DFT results

Within r²SCAN+rVV10, the etch step (*Ge)GeBr3 + HBr(g) → *GeH + GeBr4(g) (HBr breaking the last Ge-Ge back bond; once the site has reacted with 2 Br2) on Br-terminated Ge(100)-(2×1) (one Br per dimer atom) (periodic slab with a lateral area of 1.28 nm²) (remark: includes the strain of a crowded layer; may include the relief of strain in an etched pit; other bonds change too) is found to have a shift in the out-of-plane dipole per cell relative to the pre-step surface (positive toward vacuum, after reaction and loss of any volatile product) of 0.13 e Å.
The etch step (*Si)(*SiH)SiBr2 + HBr(g) → (*Si)SiBr3 + *SiH2 (HBr breaking the Si-Si chain bond; once the site has reacted with 1 HBr) on (110) surface of silicon with every outermost atom terminated by a single hydrogen atom (periodic slab with a lateral area of 1.25 nm²) was studied in r²SCAN+rVV10, where its out-of-plane dipole change per cell at the transition state (relative to the surface before reaction, positive outwards) equals -0.48 e Å, its transition-state Hirshfeld charge of the reacting bromine atom equals -0.26 e, its transition-state Hirshfeld charge of the reacting hydrogen atom equals -0.05 e and its μ_⊥(products adsorbed) − μ_⊥(initial surface) per cell, positive toward the vacuum equals -0.20 e Å.
The reaction NH3(g) + C2H5* → NH2* + C2H6(g) (exchange with a surface group; the molecule's H atom bonds to the surface group's C atom, and the rest of the molecule stays on the surface) at a surface Al atom on otherwise clean AlN(11-20) surface (next to one H-capped N atom, supercell area 1.07 nm²) was studied in r²SCAN+rVV10, where its surface-normal dipole of the simulation cell at the TS minus that of the surface before reaction (positive outwards) equals 0.39 e Å and its shift in the cell's dipole toward the vacuum after the step and purge of any gaseous product, referenced to the pre-step surface equals 0.16 e Å.
Within r²SCAN+rVV10, the etch step (*O)2SiCl2 + HF(g) → (*O)SiCl2F + *OH (HF breaking the Si-O back bond; once the site has reacted with 1 HCl) on Cl-terminated α-cristobalite SiO2(101) (4.9 Cl nm⁻²) (periodic slab with a lateral area of 1.63 nm²) is found to have a μ_⊥(products adsorbed) − μ_⊥(initial surface) per cell, positive toward the vacuum of 0.18 e Å.